Compound; Symmetry; Functional; Formation energy of a compound per In atom by the RPA [eV]
trigonal Pd5In4 intermetallic; P-3m1; derived from the RPA on formation and cohesion (on PBEsol's orbitals); -1.23